Calculated properties

α-cristobalite SiO2(101) with 4.9 single silanols per nm², C atom (in C4H12NOSi; bonded to N and 3 C) of the adsorbed product of the step O-SiH2(NHtBu)* + OH → O-SiH(NHtBu)(OH)* + H (earlier: SiH2(NHtBu)2 binds at O-H and loses NHtBu as tBuNH2), coverage 0.61 per nm² by HSE06 ΔSCF on r²SCAN+rVV10 geometries (remark: not checked against measurements; the product may have lower forms) → core-level C 1s binding-energy shift (relative to C bonded to N and 3 C in gaseous SiH2(NHtBu)2) 0.23 eV
chlorinated α-Al2O3(0001), with 5.1 terminal Cl and 5.1 bridging OH per nm², C atom (in C4H13N2Si; bonded to 3 H and N; C-N 1.45 Å; one of 2 alike) of the adsorbed product of the step O-H* + SiH(NMe2)3 → O-SiH(NMe2)2* + HNMe2, coverage 0.73 per nm² by PBEsol ΔSCF on r²SCAN+rVV10 geometries (remark: not checked against measurements; the product may have lower forms) → C 1s core-level shift (CLS) referenced to C with 3 H and one N as bonded neighbors in the free tris(dimethylamino)silane (3DMAS) molecule 0.83 eV